At the PET-OMat-S (machine-learned potential) level, Zn5S3Te2 (C2) shows a volume of 23.6 Å³ per atom.